Calculated properties

Mg3CdCu6Si2 (space group P3m1); TM (remark: doubtful: it includes the strain energy of another functional's geometry); energy of mixing from Mg2Cu3Si and Cd2Cu3Si in the P63/mmc structure: -6.185 meV/atom